BaSr<sub>2</sub>CaSe<sub>4</sub> in No. 65, (010) plane strained biaxially by +1.5%, remaining dimensions unchanged | DFT (LDA) | strain energy 4.651 meV per atom | ⟨σ<sub>∥</sub>⟩ (tension positive) 1.823 GPa
Nb<sub>3</sub>VRu<sub>2</sub> in No. 6 | MACE-MPA-0 (machine-learned potential) | highest phonon frequency at q = 0 for the cell used in the calculation 275.0 cm⁻¹ | alloy formation enthalpy from the I4/mmm parent compounds V<sub>2</sub>Ru and Nb<sub>2</sub>Ru 26.03 meV per atom
SrCu<sub>2</sub>SiS<sub>4</sub> in No. 121, (001) biaxial strain, ε = +1.2% | HISS | computed E<sub>gap</sub> 2.94 eV [observed: unstrained SrCu2SiS4 (trigonal): band gap 3.04 eV]
Y<sub>2</sub>O<sub>2</sub>Se (yttrium oxyselenide) in No. 164, (0001) biaxial strain, ε = +2.4% | DFT (PBEsol) | computed E<sub>gap</sub> 2.21 eV